Calculated properties

Crystal, Symmetry, Case, Functional, V/N [Å^3/atom]
LiHgP, F4̄3m, +1% biaxial strain in the (111) plane, PET-MAD-S 1.6+D3(BJ) (machine-learned potential), 18.8
Hf₃TaNb₂C₆, P3̄m1, -2.4% biaxial strain in the (11-20) plane, PET-MAD-S 1.6 (machine-learned potential), 11.4
Ti₃WSi₈, Amm2, -1% uniaxial strain along [100], PET-OMAD-S (machine-learned potential), 13.8
HfAl, P4/mmm, -, DFT-PBE, 18.9
Mg5In, R32, -, DFT-r2SCAN, 22.4
Cs6OBr4, R-3c, -2.25% biaxial strain in the (10-10) plane, DFT-PBEsol, 40.5
RhCu, P3m1, -, MACE-MPA-0 (machine-learned potential), 13.3
In₈P₃As₂Sb₃, Pm, +3% biaxial strain in the (100) plane, DFT-PBEsol, 30.6